{"formula": "cubic perovskite barium stannate", "expt.": "band gap = 3.1 eV (perovskite)", "xc": "mTASK", "calculated mTASK band gap [eV]": 2.32}